Computed values

Within r2SCAN+rVV10 on rescaled r2SCAN geometries, B bound to the Si vacancy in hexagonal tantalum disilicide (TaSi₂) (space group P6₂22) (remark: not checked against measurements) is found to have a log₁₀(N_vac/N_host) for a trapped B fraction of 0.5 at T = 100 °C of -31.8, a log₁₀(N_vac/N_host) for a trapped B fraction of 0.5 at T = 400 °C of -18.3 and a log₁₀(N_vac/N_host) for a trapped B fraction of 0.5 at T = 800 °C of -12.0.